DFT results

Si(100)-(2×1), with one H on each dimer atom, reaction Si-H* + TaCl5 → Si-TaCl4* + HCl (ligand exchange on a hydrogen-ended surface), 1.18 nm² cell by HSE06-D3(BJ)//r2SCAN+rVV10 (remark: its k-points omit Γ, so the gap may be too wide) => lowest unoccupied level of the slab (after the step, with any gaseous product gone, relative to vacuum) -3.80 eV
α-cristobalite SiO2(101) with 4.9 single silanols per nm², reaction O-SiH(NMe2)2* + NH2 → O-Si(NMe2)2* + NH3 (hydrogen abstraction by a radical; following O-H* + SiH(NMe2)3 → O-SiH(NMe2)2* + HNMe2; the grafted Si is bonded to one O of the surface), 1.63 nm² cell by HSE06-D3(BJ)//r2SCAN+rVV10 => lowest unoccupied level of the slab (after the step, with any gaseous product gone, relative to vacuum) -2.09 eV